With RPBE//r2SCAN+rVV10, we obtain for the reaction SiH2* → SiH* + H* (decomposition of an adsorbed fragment; the group's H moves to a surface Si atom that is bonded to its site) bridging neighbouring atoms of two dimers in one row (Si and Si) on (001)-(2×1) surface of Si, clean away from the reaction site (surface supercell of 2.36 nm²) (remark: not checked against measurements; the reference surface relaxed to a lower form) a reaction energy of -0.01 eV and a ΔE$_{rxn}$, product at the best site found of -0.48 eV. With PBE0-D3(BJ)//ωB97X-D3(BJ), we obtain for the gas-phase dissociative electron attachment e⁻ + GeH3Ph → GeH2Ph⁻ + H (remark: not checked against measurements) a 0 K thermochemical threshold energy of 1.70 eV. Calculations on cyclo-C(CH$_{2}$CH$_{3}$)CH$_{2}$CH$_{2}$CH$_{2}$CH adsorbed on Ru(10$\bar{1}$5) with r2SCAN+rVV10//rev-vdW-DF2 (remark: the same calculation in rev-vdW-DF2 missed its lab check) yield an E$_{ad}$ (negative = bound) of -2.58 eV and a formation energy relative to CH$_{4}$(g) and H$_{2}$(g) of 4.08 eV. Calculations on gas-phase elimination of atomic fluorine from (CF$_{3}$)$_{2}$CO⁺ yielding CF$_{3}$C(O)CF$_{2}$⁺ (parent molecule: hexafluoroacetone) with ωB97M-V//ωB97X-D3(BJ) (remark: not checked against measurements) yield a ΔE of dissociation at 0 K of 2.99 eV. Calculations on a Ga atom (bonded to 4 O; 3.24 Å from the defect) at interstitial H (charge -1; as a hydroxyl; nearest metals In at 2.6 Å, Zn at 2.6 Å, Ga at 3.0 Å, Ga at 3.0 Å and Ga at 3.1 Å) in a-InGaZnO$_{4}$ (low density, 5.24 g/cc) with r2SCAN (remark: not checked against measurements; a learned potential made the glass; metals trap two of the electrons, and in HSE06 such forms are almost never as stable as charge +1; without the cell's charged background, about 0.2 eV higher per unit of positive charge; with the core hole its sign may differ) yield an initial-state ΔBE(Ga 1s) vs. the Ga mean in the defect-free film of -0.12 eV and a Ga 1s BE shift (initial state only, same atom, defective minus pristine) of -0.12 eV. Calculations on a free-standing (011) film of 8 cation layers cut from polar orthorhombic (Pca21) ZrO2 (polar axis c, in-plane lattice relaxed, with areas as cut, bare, faces named by its polarization as cut) with r2SCAN+rVV10 (remark: not checked against measurements) yield an E(parent bulk) − E(monoclinic P21/c bulk) of 34.8 meV per cation. Calculations on the aqueous conversion of [Co(NH3)3(OH)]⁺ (tetrahedral, quartet) to [Co(NH3)3(OH)(H2O)]⁺ (square pyramidal, doublet) (stoichiometry completed with H₂O(l)) with LC-ωPBE-D3(BJ)/SMD//B3LYP-D4 with no outer waters (remark: not checked against measurements) yield a ΔG° at 25 °C of 55.7 kJ mol⁻¹. Calculations on the etch step (*Ge)2GeBr2 + HBr(g) → (*Ge)GeBr3 + *GeH (HBr breaking the Ge-Ge back bond; once the site has reacted with 1 Br2) on Br-terminated Ge(111) with one Br per top-layer Ge atom (cell area 1.25 nm²) with RPBE//r2SCAN+rVV10 (remark: r2SCAN+rVV10 missed its lab check on barriers; a barrierless path may exist; a higher saddle may lie on the way; an adsorbed atom starts beneath the surface; includes the strain of a crowded layer; other bonds change too; the saddle covers only a later part of the step; the saddle covers only part of the step) yield a transition-state energy relative to the final state, E$_{TS}$ − E$_{FS}$ of 1.08 eV. With transition-state theory on RPBE with r2SCAN+rVV10's prefactor, we obtain for a single Ir atom adsorbed on Rh(100) (remark: the same calculation in r2SCAN+rVV10 missed its lab check on barriers; functionals disagree on its spin) a hopping rate per path in the easiest direction at 25 °C of 1.4e-06 s⁻¹, a hopping rate per path in the easiest direction at 100 °C of 0.0064 s⁻¹, a hopping rate per path in the easiest direction at 250 °C of 94 s⁻¹ and a hopping rate per path in the easiest direction at 400 °C of 19000 s⁻¹. With LDA, we obtain for polar orthorhombic (Pca21) Hf0.5Zr0.5O2 with Mg on 3.12% of the cation sites and compensating vacancies on 1.56% of the O sites ((001) film at 0% biaxial strain, one quasi-random Zr16Hf15MgO63 cell, uniform polarization reversal through the tetragonal structure) (remark: not checked against measurements) a ferroelectric switching barrier of 45.9 meV per formula unit, an energy difference between the reversed and initial states at fixed dopant positions of 9.7 meV per formula unit and a half of the polarisation reversal 2P_s along the c-axis of 52.2 μC cm⁻². Calculations on CH$_{2}$C(O)OH⁻ formation by electron attachment to gas-phase AcOH with loss of a neutral hydrogen atom (parent molecule: acetic acid) with r2SCAN-D4//ωB97X-D3(BJ) (remark: not checked against measurements) yield a 0 K thermochemical threshold energy of 2.37 eV. Calculations on the reaction AlH(CH3)I* → AlHI* + CH3* on Al-terminated Al3Ti(110) with RPBE//rev-vdW-DF2 yield an E$_{a}$ from the adsorbed reactant of 0.41 eV and an energy of the activated complex relative to the reactant in the gas phase of -0.80 eV. Calculations on the reaction O-H* + Mo(NMe2)4 → O-Mo(NMe2)3* + HNMe2 (Mo(NMe2)4 = tetrakis(dimethylamido)molybdenum) on native cobalt oxide, modelled as wurtzite CoO(0001) with 5.7 bridging OH/nm² (supercell area of 1.40 nm²) with optB88-vdW//r2SCAN+rVV10 (remark: not checked against measurements; this method nearly closes the oxide's gap) yield a ΔE$_{r}$ for forming the adsorbed products from the non-interacting reactants of -2.37 eV, a net reaction energy with reactants and products at infinite separation of -1.63 eV and a gaseous product desorption energy of 0.75 eV. Calculations on a free-standing (100) slab of polar orthorhombic (Pca21) Hf$_{0.5}$Zr$_{0.5}$O$_{2}$ with 6 cation layers (polar c axis, alternating Hf and Zr planes, relaxed in-plane lattice parameters, as-cut areas used, clean surfaces labeled by the as-cut polarization) with r2SCAN on r2SCAN+rVV10 geometries (remark: not checked against measurements) yield an E(parent bulk) − E(monoclinic P21/c bulk) of 54.6 meV per cation. Calculations on a K$_\text{In}$ center in ordered In$_{0.125}$Al$_{0.875}$N (Cm) (ordered phase of the alloy) with DD-RSH-CAM yield a max. stable charge state q of 2 e and a q$_{min}$ (lowest stable charge state) of -2 e. Calculations on hydrogen interstitial (H_i) in a-In-Ga-Zn-O with In:Ga:Zn = 1:4:1 (average over samples, Fermi energy at the conduction band bottom, with respect to ½H$_{2}$) with DD-PBE0 (remark: a learned potential made the glass; not checked against measurements) yield a formation energy at the most stable site in charge state +1 of -0.24 eV and a defect formation energy at the lowest-energy site (q = -1, only the hydride counted for q = -1) of -0.22 eV.